Simulation summary

amorphous Ga-Zn oxide (Ga:Zn = 1:5), Zn atom (with a share of the trapped electrons; neighbours O at 1.97, 2.12 and 2.18 Å; nearest metal Zn at 2.46 Å; 1.78 Å from the defect) at an O vacancy holding one H (charge -1; as H on metal; the missing O was bonded to 4 Zn; nearest metals Zn at 1.6 Å, Zn at 1.8 Å, Zn at 2.1 Å, Zn at 2.3 Å and Zn at 3.1 Å) by HSE06 on r2SCAN geometries (remark: such values missed their lab check; a learned potential made the glass; it may ionize in a larger cell; metals trap two of the electrons, and in HSE06 such forms are almost never as stable as charge +1) → electric quadrupole interaction constant C_Q(⁶⁷Zn) -30.5 MHz, electric field gradient asymmetry parameter 0.41
gallium zinc oxide (amorphous, 1 Ga per 2 Zn), Zn atom (neighbours O at 1.90, 1.90, 1.98 and 2.28 Å; nearest metal Ga at 2.92 Å; 2.72 Å from the defect) at interstitial H (charge +1; as a hydroxyl; nearest metals Ga at 2.4 Å, Zn at 2.5 Å, Zn at 2.5 Å, Zn at 2.7 Å and Zn at 2.7 Å) by DFT (r2SCAN) (remark: such values missed their lab check; a learned potential made the glass; includes a lasting rearrangement of the glass) → electric quadrupole interaction constant C_Q(⁶⁷Zn) 39.1 MHz, electric field gradient asymmetry parameter 0.50